[hybrid DFT (HSE06)] GaFe2Sr3O9 (space group P-3m1), point defect Ni_{Fe}, site fraction 1/6: density of states within about 0.4 eV of the Fermi level = 0.081 states/eV per atom, spin polarisation near the Fermi level = 87.58 %, net spin moment of the cell = 17 μB, largest spin moment on one atom = 3.223 μB
[r2SCAN+rVV10] PtRu (space group P4/nmm), point defect Ni_{Pt}, site fraction 1/16: density of states within about 0.4 eV of the Fermi level = 0.886 states/eV per atom
[DFT (r2SCAN)] La6SiP2S3 (space group C2/m), neutral point defect V_{La} (next to 2 P, 3 S and 1 Si), simulation box of 36 atoms (remark: doubtful): density of states within about 0.4 eV of the Fermi level = 0.252 states/eV per atom
[r2SCAN+SOC] Al4InAg3La2 (space group P-4m2), point defect Au_{Ag} (5-fold site), site fraction 1/12: density of states within about 0.4 eV of the Fermi level = 0.423 states/eV per atom